DFT results

Q: What does PBE give for AuMnSb [I-4m2]?
A: The enthalpy of formation is 0.02 eV/atom.

Task: estimate the PBEsol result for LiNbO3-type lithium metatantalate (uniaxial strain ∥ [0001]: +0.8%).
Answer: average transverse strain -0.232 %